At the scalar-relativistic r2SCAN level, an isolated pair of neutral Br and In atoms (lowest electronic state found, positive if the In end is positive) shows a dipole moment (0.7 Å apart) of -3.74 D, a dipole moment (0.8 Å apart) of -2.48 D, a dipole moment (0.9 Å apart) of -1.89 D, a dipole moment (1 Å apart) of -1.83 D, a dipole moment (1.1 Å apart) of -1.94 D and a dipole moment (1.2 Å apart) of -2.09 D.
At the r²SCAN level, interstitial Fe in amorphous SiO2 (charge +2, mean over cells' lowest sites) (remark: a learned potential made the glass) shows a Bader charge of Fe of 1.46 e and a net spin moment of 4 μB.
According to r2SCAN on r2SCAN+rVV10 geometries, a C atom (in C6H18N3O3Sn; bonded to 2 H, N and O) of the adsorbed product of the step O-Sn(NMe2)3* + O3 → O-Sn(NMe2)2(NMeCH2-OOOH)* (earlier: Sn(NMe2)4 binds at O-H and loses NMe2 as HNMe2) on α-cristobalite SiO2(101) surface with 4.9 single silanol groups per nm² (coverage 0.61 per nm²) (remark: the product may have lower forms) has a Bader charge of C (ground state) of 0.86 e, a Bader charge of C (with the core hole, counting its charge) of -0.25 e and an adsorbate's gain of Bader electrons with the core hole (which overstates the charge transfer) of 0.09.
According to r2SCAN + defect scattering theory, off-center Cl on the Al site in Al3Pt2 (space group P-3m1, #164) (the 1a Al site) (remark: not checked against measurements; spin-orbit coupling would change it) has a residual resistivity in the dilute limit (averaged over directions) of 29.3 μΩ cm per at.%, a residual resistivity in the dilute limit (along a) of 23.2 μΩ cm per at.% and a residual resistivity in the dilute limit (along c) of 41.6 μΩ cm per at.%.
According to HSE06, a Si vacancy near the interface of SiO2 on the polar faces of 4H-SiC (model 4) (3.8 Å into the 4H-SiC from interface 2, the C face, (000-1), of 4H-SiC against SiO2, at a site bonded to 4 C) (remark: one site in one model; the defect moves or rebonds away from this site; this method missed its lab check) has a vertical level above valence band of 4H-SiC (charge +2 to +1) of 1.69 eV, a relaxation energy after the vertical transition (charge +2 to +1) of 0.42 eV, a vertical level above valence band of 4H-SiC (charge +1 to +2) of 0.81 eV, a relaxation energy after the vertical transition (charge +1 to +2) of 0.45 eV and a mass-weighted displacement ΔQ between the charge states (+2/+1) of 0.9 amu^½ Å.
At the harmonic transition-state theory on rev-vdW-DF2 level, CNH2(a) → CNH(a) + H(a) on the W(110) facet (remark: this method missed its lab check on barriers) shows a log10 of the forward rate constant in s⁻¹ (200 °C) of 3.2, a log10 of the forward rate constant in s⁻¹ (300 °C) of 5.1, a log10 of the forward rate constant in s⁻¹ (400 °C) of 6.4 and a log10 of the backward rate constant in s⁻¹ (300 °C, per site at unit coverages) of -1.4.
At the r2SCAN+rVV10 level, HfO2:Si (polar orthorhombic, Pca2_1) with Si on 3.12% of cation sites and 1.56% of O sites vacant, the vacancies uncompensated (stress-free, one quasi-random Hf31SiO63 cell) shows a mean Bader charge of Si of 3.30 e, a mean Bader charge of Hf of 2.69 e and a mean Bader charge of O of -1.38 e.
At the r2SCAN+rVV10//rev-vdW-DF2 level, the fragmentation of adsorbed SiH3CH3 into CH3 and SiH3 adspecies on Si-terminated Mo3Si(110) (remark: not checked against measurements) shows a reaction energy (each species adsorbed separately) of 0.16 eV.